Ti4RuAu (P4/mmm, no. 123), uniaxial strain ε = +1.2% along [001]
functional: r²SCAN
cell parameter a: 3.031 Å
lattice constant c: 10.57 Å
theoretical density: 8.371 g/cm3
mean NN distance: 2.740 Å
distance from ruthenium to the closest atom in its first coordination shell: 2.644 Å
distance from Ru to its farthest first-shell neighbor: 2.644 Å

V5Ge (Cmmm)
functional: r²SCAN
cell parameter a: 4.135 Å
unit-cell edge length b: 12.32 Å
lattice constant c: 3.146 Å
theoretical density: 6.784 g/cm3
mean NN distance: 2.560 Å

MnPd5Si (P4/mmm, no. 123), +2.4% biaxial strain parallel to (001)
functional: PBEsol
cell parameter a: 3.985 Å
lattice constant c: 6.575 Å
theoretical density: 9.782 g/cm3
mean NN distance: 2.523 Å
distance from silicon to the closest atom in its first coordination shell: 2.434 Å
distance from Si to its farthest first-shell neighbor: 2.434 Å

BaSrNi6 (R-3m, no. 166), external pressure of 6 GPa
functional: r²SCAN
cell parameter a: 3.991 Å
lattice constant c: 30.16 Å
theoretical density: 6.910 g/cm3
mean NN distance: 2.438 Å
distance from strontium to the closest atom in its first coordination shell: 2.757 Å
distance from Sr to its farthest first-shell neighbor: 2.757 Å